Simulation summary

Calculations on a surface Ga atom (bonded to 4 O, and to Cl of the adsorbate; 2.1 Å below the adsorbate-free surface's top heavy atom) beside intact adsorbed ZrCl4 on bare, unpassivated amorphous InGaZnO4 (coverage 0.86 × 10¹⁴ cm⁻²) with r²SCAN+rVV10 (remark: one small patch, and a learned potential made the glass) yield a shortest Ga–O bond of 1.81 angstrom, a longest Ga–O bond length of 1.94 angstrom and a surface–adsorbate Ga–Cl bond length of 2.59 angstrom.